Task: estimate the DFT (r2SCAN) result for triclinic SnLa12Ge4S28 (P1).
Answer: electron DOS effective mass 2.5 m₀, CB effective density of states at 300 K 9.9e+19 per cm³, splitting between the lowest and second-lowest conduction bands 0.51 eV, effective mass of a hole (m*h) 5.9 m₀, effective hole mass for density of states calculations 7.1 m₀ and 300 K effective density of valence-band states NV 4.7e+20 per cm³